DFT results

Q: What does transition-state theory on r²SCAN+rVV10 give for the reaction Zr-O + HBr → Zr-Br + H-O of one molecule with one Zr-O bond in amorphous Zr2Al2O7 (at one 2.19 Å bond picked as typical, with the attacked Zr bonded to 7 O, and the leaving O to 1 Al and 3 Zr at angles of 101°, 105° and 114° to the bond) (remark: not checked against measurements; a learned potential made the glass; other bonds change too; may be several orders of magnitude too high; the search is unsure in glasses with a metal; the highest of 2 saddles; the attacked bond doesn't fully break; no tunnelling or back reaction)?
A: The log10 of the rate constant in s⁻¹ (once the molecule is beside the bond, 25 °C) is 9.3 and the log10 of the rate per bond in s⁻¹ (in equilibrium with the gas at 1 bar, 25 °C) is -68.9.

Q: What does r²SCAN+rVV10 + harmonic transition-state theory on rescaled rev-vdW-DF2 geometries and vibrations give for indiffusion of atomic carbon at the aluminum/ruthenium-terminated RuAl(110) surface (C at 1.3 at./nm², from its strongest binding site on the surface to its strongest within 2.15 Å below it) (remark: not checked against measurements; the slab may have a lower magnetic state)?
A: The log10 of the rate constant in s⁻¹ (200 °C) is -2.0, the log10 of the rate constant in s⁻¹ (300 °C) is 0.5 and the log10 of the rate constant in s⁻¹ (400 °C) is 2.3.

Task: estimate the rev-vdW-DF2 + harmonic transition-state theory result for the outward O diffusion step at the NiSi(010) surface terminated by Ni and Si (b < a < c setting, 1.7 O/nm², from the most stable site 2.15–4.3 Å deep to the most stable site within 2.15 Å of the surface) (remark: not checked against measurements; metastable, as a structure with a displaced host atom lies lower; rough, as the saddle is mainly a motion of other atoms; the saddle leads to a state with a displaced host atom).
Answer: log10 of the rate constant in s⁻¹ (200 °C) 10.5, log10 of the rate constant in s⁻¹ (300 °C) 11.0 and log10 of the rate constant in s⁻¹ (400 °C) 11.2

Task: estimate the rev-vdW-DF2 + harmonic transition-state theory result for N migration at Rh(100) (toward the bulk) (6 N adatoms per cell (10.4 per nm²), the least tightly bound one going from its lowest-energy absorbed state up to 2.15 Å deep to the lowest-energy one 2.15–4.3 Å deep, the rest staying on the surface) (remark: not checked against measurements; a whole plane shifted sideways, so it may depend on the slab's size; metastable, as a structure with one of the layer's atoms under the surface lies lower).
Answer: log10 of the rate constant in s⁻¹ (200 °C) 4.5, log10 of the rate constant in s⁻¹ (300 °C) 6.0 and log10 of the rate constant in s⁻¹ (400 °C) 7.0

Task: estimate the rev-vdW-DF2 + harmonic transition-state theory result for H diffusing outward at the Mo(100) surface (weakest-bound adatom at 15.1 H/nm² coverage (12 per cell), other adatoms staying on the surface, most stable site within 2.15 Å below the surface → most stable surface site, tunneling neglected) (remark: not checked against measurements).
Answer: log10 of the rate constant in s⁻¹ (200 °C) 11.7, log10 of the rate constant in s⁻¹ (300 °C) 12.0 and log10 of the rate constant in s⁻¹ (400 °C) 12.2

Q: What does transition-state theory on r²SCAN+rVV10 give for the reaction Si-N + CH3OH → Si-OCH3 + H-N of one molecule with one Si-N bond in amorphous SiBCN (hydrogen content 8 at.%, cell composition Si28B24N54C8H10) (attack on Si bonded to 4 N, cleaving one typical 1.78 Å bond to N that links 3 Si, at 111° and 122° to that bond) (remark: not checked against measurements; the glass is a bond-switching model; other bonds change too; this glass's gap and easiest reactions may be those of defects; may be several orders of magnitude too high; no tunnelling or back reaction)?
A: The log10 of the rate constant in s⁻¹ (once the molecule is beside the bond, 25 °C) is -0.2 and the log10 of the rate per bond in s⁻¹ (in equilibrium with the gas at 1 bar, 25 °C) is -34.5.

Task: estimate the transition-state theory on r²SCAN+rVV10 result for the reaction Ge-S + H2 → Ge-H + H-S of one molecule with one Ge-S bond in a-GeS2 (attack on Ge bonded to 3 S, cleaving one 2.14 Å bond to S that bridges 2 Ge at 104°, site chosen for low product energy) (remark: not checked against measurements; a learned potential made the glass; may be several orders of magnitude too high; the attacked bond doesn't fully break; no tunnelling or back reaction).
Answer: log10 of the rate constant in s⁻¹ (once the molecule is beside the bond, 25 °C) -11.1 and log10 of the rate per bond in s⁻¹ (in equilibrium with the gas at 1 bar, 25 °C) -12.7

Task: estimate the rev-vdW-DF2 + harmonic transition-state theory result for inward N diffusion at the C54 TiSi2(131) surface with Si/Ti termination (axes a < b < c, the most weakly bound atom of an adsorbed layer of 9.5 N atoms/nm² (7 per cell), with the others left on the surface, from its most stable site up to 2.15 Å deep to that 2.15 to 4.3 Å deep) (remark: not checked against measurements; the layer reconstructs the surface, and other reconstructions may be lower).
Answer: log10 of the rate constant in s⁻¹ (200 °C) -7.5, log10 of the rate constant in s⁻¹ (300 °C) -3.9 and log10 of the rate constant in s⁻¹ (400 °C) -1.4

Q: What does RPBE + harmonic transition-state theory on rescaled rev-vdW-DF2 geometries and vibrations give for S diffusing outward at the Pd(111) surface (S areal density 1.7 nm⁻², from the energetically preferred site 2.15–4.3 Å below the surface to that in the top 2.15 Å) (remark: not checked against measurements; the saddle leads to a state with a displaced host atom)?
A: The log10 of the rate constant in s⁻¹ (200 °C) is 6.6, the log10 of the rate constant in s⁻¹ (300 °C) is 7.8 and the log10 of the rate constant in s⁻¹ (400 °C) is 8.6.

Q: What does BEEF-vdW + harmonic transition-state theory on rescaled rev-vdW-DF2 geometries and vibrations give for N diffusion away from the bulk at the Si-terminated NiSi2(111) surface (least tightly bound of 3 adsorbed N per cell (5.9 per nm²), returning to its most stable surface site from its most stable site up to 2.58 Å below, with the others kept on the surface) (remark: not checked against measurements; the layer reconstructs the surface, and other reconstructions may be lower; a whole plane shifted sideways, so it may depend on the slab's size; the saddle leads to a state with a displaced host atom)?
A: The log10 of the rate constant in s⁻¹ (200 °C) is 0.4, the log10 of the rate constant in s⁻¹ (300 °C) is 2.6 and the log10 of the rate constant in s⁻¹ (400 °C) is 4.2.

Q: What does r²SCAN+rVV10 + harmonic transition-state theory on rescaled rev-vdW-DF2 geometries and vibrations give for the outward F diffusion step at the Ti5Si3(0001) surface terminated by Si and Ti (F areal density 2.1 nm⁻², from the energetically preferred site 2.15–4.3 Å below the surface to that in the top 2.15 Å) (remark: not checked against measurements; the slab may have a lower magnetic state)?
A: The log10 of the rate constant in s⁻¹ (200 °C) is -9.3, the log10 of the rate constant in s⁻¹ (300 °C) is -5.5 and the log10 of the rate constant in s⁻¹ (400 °C) is -2.8.

Task: estimate the rev-vdW-DF2 + harmonic transition-state theory result for near-surface N migration away from the bulk at stepped Ru(10-15) (initial state: most stable subsurface site down to 2.15 Å, final state: most stable surface site, 1.0 N atoms nm⁻²) (remark: this method missed its lab check; almost no barrier, so only a formal rate).
Answer: log10 of the rate constant in s⁻¹ (200 °C) 12.7, log10 of the rate constant in s⁻¹ (300 °C) 12.8 and log10 of the rate constant in s⁻¹ (400 °C) 12.8